amorphous InGaZnO4, In atom (neighbours O at 2.07, 2.10, 2.13, 2.20, 2.28 and 2.62 Å; nearest metal Zn at 3.02 Å; 5.27 Å from the defect) at an O vacancy (charge +1; the missing O was bonded to 1 In, 1 Ga and 1 Zn; nearest metals Zn at 1.9 Å, Ga at 2.0 Å, In at 2.6 Å, Ga at 2.6 Å and In at 2.9 Å) / r²SCAN (remark: a learned potential made the glass; it may ionize in a larger cell; this form is never the stable one in HSE06) / s-projected atomic spin population (PAW sphere) 0.005 electrons / p-orbital spin population in the atom's PAW sphere 0.002 electrons / on-site d spin population (PAW sphere) 0.001 electrons